Mg5S4Te (I-4m2), +1.5% biaxial strain in the (001) plane by HSE06 hybrid DFT -> lowest q = 0 optical phonon frequency ν_opt (minus sign if imaginary) 55.95 cm⁻¹
Ti2Bi (I4/mmm, tetragonal) by DFT (PBEsol) -> lowest q = 0 optical phonon frequency ν_opt (minus sign if imaginary) 67.62 cm⁻¹
SrMg5 (P6/mmm, hexagonal) by HISS -> lowest q = 0 optical phonon frequency ν_opt (minus sign if imaginary) 68.80 cm⁻¹
Hf2TiS5Se (Cm, monoclinic), +1.5% [100] uniaxial strain by HSE06+D3(BJ) -> lowest q = 0 optical phonon frequency ν_opt (minus sign if imaginary) 52.81 cm⁻¹
Ti3Pd5 (P4/mmm, tetragonal) by PET-MAD-S 1.6 (machine-learned potential) -> lowest q = 0 optical phonon frequency ν_opt (minus sign if imaginary) 62.00 cm⁻¹
Y3PtNi2 (P4/mmm, tetragonal) by HSE03 -> lowest q = 0 optical phonon frequency ν_opt (minus sign if imaginary) 52.43 cm⁻¹
PdCu4In (F-43m, cubic) by SevenNet-0 (machine-learned potential) -> lowest q = 0 optical phonon frequency ν_opt (minus sign if imaginary) 43.38 cm⁻¹
Mn2AlSi (P4/mmm, tetragonal) by r2SCAN meta-GGA (remark: doubtful: the cells may be in different spin or electronic states, so their differences needn't come from the stated change) -> lowest q = 0 optical phonon frequency ν_opt (minus sign if imaginary) 198.6 cm⁻¹
Ba2ScAuO4 (P4/mmm), on the lattice of Ba2ScAgO4 by r2SCAN meta-GGA -> lowest q = 0 optical phonon frequency ν_opt (minus sign if imaginary) 70.69 cm⁻¹, mean high-frequency relative permittivity 4.495, orientationally averaged refractive index in the long-wavelength limit 2.120, optical birefringence (extraordinary minus ordinary) 0.129
SnS2 (Fd-3m), -1.2% uniaxial strain along [001] by r2SCAN meta-GGA -> lowest q = 0 optical phonon frequency ν_opt (minus sign if imaginary) 62.69 cm⁻¹
GaSe (Pnnm, orthorhombic) by DFT (PBEsol) -> lowest q = 0 optical phonon frequency ν_opt (minus sign if imaginary) 49.06 cm⁻¹, lattice thermal conductivity at 300 K, averaged over x, y and z 6.021 W/m·K, average lattice thermal conductivity of the isotopically pure crystal at 300 K 6.124 W/m·K; vs observed: GaSe (phase not stated): thermal conductivity = 9 W/(m K) (in the basal plane)
AgCaYF6 (P3, trigonal) by PET-MAD-S 1.6 (machine-learned potential) -> lowest q = 0 optical phonon frequency ν_opt (minus sign if imaginary) 25.43 cm⁻¹